Crystal	Space group	Theory	Remark	Energy per atom referenced to the C2/m-ordered phase with 50% unlike pairs [meV per atom]
Ta2Nb4C3	No. 8	WC	doubtful: it includes the strain energy of another functional's geometry	-0.602